Calculated properties

[SevenNet-l3i5 (machine-learned potential)] CuPdSn6 (space group R-3), on the lattice of CuAuSn6: elastic constant C44 = 7.09 GPa, Poisson's ratio (Hill average) = 0.434, longitudinal speed of sound in a polycrystal = 2.758 km/s, transverse speed of sound in a polycrystal = 0.940 km/s, elastic Debye temperature = 108.4 K
[SevenNet-l3i5 (machine-learned potential)] AgPt5 (space group No. 189): elastic constant C44 = 46.74 GPa, Poisson's ratio (Hill average) = 0.349, longitudinal speed of sound in a polycrystal = 3.384 km/s, transverse speed of sound in a polycrystal = 1.629 km/s, elastic Debye temperature = 214.4 K
[PET-MAD-S 1.6 (machine-learned potential)] MgPb3S4 (space group No. 123): elastic constant C44 = 15.35 GPa, Poisson's ratio (Hill average) = 0.298, longitudinal speed of sound in a polycrystal = 3.792 km/s, transverse speed of sound in a polycrystal = 2.035 km/s, elastic Debye temperature = 231.5 K
[PET-OMAD-S (machine-learned potential)] Al4ZnSb4Te (space group No. 160): elastic constant C44 = 24.84 GPa, Poisson's ratio (Hill average) = 0.251, longitudinal speed of sound in a polycrystal = 4.314 km/s, transverse speed of sound in a polycrystal = 2.486 km/s, elastic Debye temperature = 267.7 K
[WC] MgLi3 (space group No. 225), fixed Li3Tl cell: elastic constant C44 = 19.43 GPa, Poisson's ratio (Hill average) = 0.370
[MACE-MPA-0 (machine-learned potential)] Al3Ir2Ru4Ti3 (space group No. 164): elastic constant C44 = 121.8 GPa, Poisson's ratio (Hill average) = 0.289, longitudinal speed of sound in a polycrystal = 6.330 km/s, transverse speed of sound in a polycrystal = 3.446 km/s, elastic Debye temperature = 472.0 K
[PET-OMat-S (machine-learned potential)] AlCr2TiC2 (space group No. 194): elastic constant C44 = 131.6 GPa, Poisson's ratio (Hill average) = 0.197, longitudinal speed of sound in a polycrystal = 7.849 km/s, transverse speed of sound in a polycrystal = 4.823 km/s, elastic Debye temperature = 713.3 K
[MACE-MPA-0 (machine-learned potential)] Cd2Pb3Se5 (space group No. 166): elastic constant C44 = 22.14 GPa, Poisson's ratio (Hill average) = 0.330, longitudinal speed of sound in a polycrystal = 3.125 km/s, transverse speed of sound in a polycrystal = 1.575 km/s, elastic Debye temperature = 174.6 K